Q: What does DFT-r2SCAN give for Na4Ge2Te5 (P-1)?
A: The lattice thermal conductivity along the a axis at room temperature from the Boltzmann transport equation with r2SCAN is 0.48 W/m·K, the phonon thermal conductivity along b at room temperature from r²SCAN Boltzmann transport calculations is 0.60 W/m·K, the κL,c(300 K) from DFT (r2SCAN) + phonon BTE is 0.58 W/m·K, the phonon mean free path at 50% cumulative lattice thermal conductivity at room temperature (BTE, r2SCAN) is 20.6 nm, the directionally averaged lattice thermal conductivity κl at room temperature for a monoisotopic composition (Peierls–Boltzmann equation, r2SCAN) is 0.54 W/m·K and the 4-phonon to total scattering rate ratio for heat-carrying modes (phonon BTE, r2SCAN, 300 K) is 13.9 %.

Q: What does DFT-r2SCAN give for Mg5VO6 (C2/m)?
A: The incompressibility is 171 GPa.

Task: estimate the r2SCAN+U result for Ba8Mn8O21 (Pm) (remark: without LO-TO splitting).
Answer: highest optical phonon frequency at Γ 714 cm⁻¹

Q: What does r2SCAN+U give for Ca2FeO4 (Cmce)?
A: The density is 3.98 g/cm³, the decomposition energy (negative if stable) is 1 meV per atom and the D(EF) is 0.09 per eV per atom.

Q: What does DFT-r2SCAN give for Ca4Ti3SnSi4O20 (P-1)?
A: The largest eigenvalue of κ_lat (r2SCAN, phonon BTE, T = 300 K) is 2.66 W/m·K.

Task: estimate the DFT-HSE06 result for monoclinic Ag2CO3.
Answer: calculated min. direct gap 2.81 eV, density 5.57 g/cm³ and decomposition energy (negative if stable) -62 meV per atom
When it is measured, the density is 6077 kg/m³ (298 K).

Q: What does HSE06 with spin-orbit coupling give for AgMg2InTe4 (I-42m)?
A: The offset of the lowest direct bandgap above the fundamental bandgap (HSE06 hybrid functional with spin–orbit interaction) is 0.00 eV and the decrease in the HSE06 bandgap on including SOC is 0.26 eV.

Task: estimate the DFT-r2SCAN result for CuGa2AsS2 (I-4m2).
Answer: cell volume per atom 20 Å³/atom